Calculated properties

HSE06 on r2SCAN geometries run on a-InGaZnO (In:Ga:Zn = 1:3:2), O atom (bonded to 3 In and 1 Zn at 1.98 to 2.21 Å), defect-free, quenched sample 6 (remark: such values missed their lab check; a learned potential made the glass; the sign means little, as η is near 1) finished: ¹⁷O quadrupolar coupling constant C_Q = -2.31 MHz
HSE06 on r2SCAN geometries run on In-Zn-O in the amorphous phase (In:Zn at. ratio 1:2), O atom (bonded to 4 Zn at 1.93 to 2.17 Å), defect-free, quenched sample 3 (remark: such values missed their lab check; a learned potential made the glass) finished: ¹⁷O quadrupolar coupling constant C_Q = -2.70 MHz
r2SCAN run on a-InGaZnO (In:Ga:Zn = 1:1:4), O atom (bonded to 4 Zn; 2.88 Å from the defect) at an O vacancy holding one H (charge +1; as H on metal; the missing O was bonded to 2 Ga and 2 Zn; nearest metals Ga at 1.8 Å, Ga at 1.9 Å, Zn at 2.5 Å, Zn at 2.7 Å and Zn at 3.3 Å) (remark: such values missed their lab check; a learned potential made the glass; includes a lasting rearrangement of the glass; the sign means little, as η is near 1) finished: ¹⁷O quadrupolar coupling constant C_Q = -2.07 MHz, asymmetry parameter η of the electric field gradient tensor = 0.99
HSE06 on r2SCAN geometries run on a-InGaZnO (In:Ga:Zn = 5:1:6), O atom (bonded to 2 In and 2 Zn; 3.62 Å from the defect) at two interstitial H from a split H2 (charge 0; as one H on metal and a hydroxyl; the metals nearest to either H are Zn at 1.7 Å, Zn at 1.8 Å, In at 2.7 Å, Zn at 2.7 Å and Zn at 2.7 Å) (remark: such values missed their lab check; a learned potential made the glass) finished: ¹⁷O quadrupolar coupling constant C_Q = -2.01 MHz